Computed values

| compound | system | theory | shortest Mn–O separation, defect charge +4 [Å] | shortest Mn–O separation, defect charge +3 [Å] | shortest Mn–O separation, defect charge +2 [Å] | shortest Mn–O separation, defect charge +1 [Å] | shortest Mn–O separation, defect charge 0 [Å] |
|---|---|---|---|---|---|---|---|
| normal spinel MgAl₂O₄ | point defect Mnᵢ | r2SCAN meta-GGA | 1.91 | 1.90 | 1.89 | 1.91 | 1.79 |